* Al2Hf2Si2C5 (R3m), Cd on the Al site (Cd(Al)) (3-fold site), 1 in 8: PET-OMat-S (machine-learned potential) ΔE_sub 4.19 eV
* Hf4RuZn3 (P4/mmm), (110) surface, 6.9 Å film: DFT-HSE06 work function φ 4.41 eV
* CuCr2Te4 (I41/amd), Ga substituting for Cu, 1 in 4: v2-sregTM density of states N(E) averaged over approximately E_F ± 0.4 eV 0.251 states/eV per atom, spin polarization P close to the Fermi level 38.02 %, total magnetization of the cell 23.04 Bohr magnetons, maximum atom-resolved spin moment 3.045 Bohr magnetons
* Pd7V (I4/mmm): MEAM (force field) softest optical mode frequency at q = 0 (negative if unstable) 101.0 cm⁻¹
* ordered In0.25Ga0.5Al0.25As (Pmm2), Cd on the In site (Cd(In)), 1 in 4: DD-RSH-CAM (remark: doubtful) total magnetization of the cell 0.500 Bohr magnetons, maximum atom-resolved spin moment 0.123 Bohr magnetons
* Bi2OS2 (C2/m): r2SCAN+D3(BJ) average volume per atom 23.3 A^3/atom
* Mo2V (I4/mmm), neutral C interstitial (C(i)), 27-atom cell, Mo-rich: DFT (LDA) (remark: doubtful: it includes the strain energy of another functional's geometry) defect formation energy -0.09 eV
* Y4ScSb5, (100) film, about 14 Å thick ({310} on the underlying cubic axes): DFT-PBEsol density of states N(E) averaged over approximately E_F ± 0.2 eV 0.181 states/eV per atom
* Al2Ag2La (I4/mmm), (100) slab, 4.5 Å film: DFT-HSE06 calculated band gap E_g 0.00 eV
* CoCa2Si2O7 (P-421m), Na on the Ca site (Na(Ca)), 1 in 8: DFT-PBEsol total magnetization of the cell 13 Bohr magnetons, maximum atom-resolved spin moment 2.530 Bohr magnetons
* PbCdSnTe3 (Imm2), (100) surface, 6.6 Å film: HSEsol+SOC (remark: doubtful) density of states N(E) averaged over approximately E_F ± 0.2 eV 0.281 states/eV per atom
* SnIr (P-3m1), Lu on the Sn site (Lu(Sn)), 1 in 18: DFT-HSE06 density of states N(E) averaged over approximately E_F ± 0.4 eV 0.299 states/eV per atom
* ordered AlTe0.5Se0.5 (P3m1), Zn on the Al site (Zn(Al)) (site 2 of 4), 1 in 16: PET-OMat-S+D3(BJ) (machine-learned potential) ΔE_sub 0.53 eV
* Pt3PdSe8 (R-3): DFT-r2SCAN density of states N(E) averaged over approximately E_F ± 0.4 eV 0.608 states/eV per atom, Voigt-Reuss-Hill Poisson ratio ν_VRH 0.378, longitudinal acoustic velocity (polycrystalline average) 4.035 km/s, isotropic aggregate V_S 1.785 km/s, Debye temperature (elastic) 221.7 K
* Co2CsS2 (I4/mmm), (100) slab, 5.6 Å film: PET-OMat-S (machine-learned potential) specific surface energy 0.35 J/m^2
* Zr2MoRh (Fm-3m): DFT-HSE06 density of states N(E) averaged over approximately E_F ± 0.2 eV 0.463 states/eV per atom, Fermi-surface average of v_F 6.573 10⁵ m/s
* Pd3ScCa2 (P4/mmm): DFT-HSE06 density of states N(E) averaged over approximately E_F ± 0.2 eV 0.438 states/eV per atom
* Sc2YTe4 (C2/m), (001) slab, 12.8 Å film: HSE03 density of states N(E) averaged over approximately E_F ± 0.2 eV 0.476 states/eV per atom
* Al4In3CdSc4Ag4 (Immm): DFT-PBEsol density of states N(E) averaged over approximately E_F ± 0.4 eV 0.573 states/eV per atom, energy relative to the composition-weighted average of AgScInAl and AgScCdAl in their Pmmm forms 0.010 meV atom⁻¹
* SnCdSeTe (R3m), neutral Te vacancy (V(Te)), 28-atom cell, from the pure elements: r2SCAN+D3(BJ) (remark: doubtful: it includes the strain energy of another functional's geometry) defect formation energy 1.64 eV
* WBi6O12 (R-3): RS-DDH calculated largest gap near E_F 3.592 eV, calculated energy separation between the highest filled and lowest empty states 3.592 eV
* PdPt2B (Cmcm), (100) slab, 5.1 Å film: DFT-HSE06 calculated band gap E_g 0.00 eV
* MgScHf, (100) film, about 8 Å thick, with Zn for the outermost Mg: DFT (LDA) work function φ 3.11 eV
* Ge3S2I2 (C2/m), nanosheet, 1 layer: DFT-HSE06 valence band maximum below the vacuum level 5.65 eV